Simulation summary

* Si dangling bond with back-bonds to two Si and one Ge near the interface between SiO2 and Si0.5Ge0.5(001) pseudomorphic to Si, 0.8 Å into the Si0.5Ge0.5 from interface 2, total charge 0, reaction: Si• + HCl → Si-Cl + H: r2SCAN+rVV10 (remark: one path at one site in one model; the released atom ends up bonded, not free; not checked against measurements) initial-state energy, E_IS, with the lone neutral dangling bond and HCl in the gas phase as the energy zero 0.87 eV, final-state energy on the reaction path, measured from the unreacted neutral dangling bond and isolated HCl -0.11 eV